First-principles data

At the r²SCAN level, one F atom replacing one O atom in a-InGaZnO4 at a reduced density of 5.24 g/cm³ (charge -1, as a fluoride ion, with two electrons trapped near it, with F bonded to Zn at 2.05 Å, Zn at 2.15 Å, In at 2.30 Å) (remark: a learned potential made the glass; in a larger cell the conduction band may take its electrons; the ion has left its site, so it's more like an interstitial near a neutral vacancy) shows a wavenumber of the highest harmonic normal mode of the defect in a frozen host of 356 cm⁻¹ and a q_Bader of that F of -0.80 e.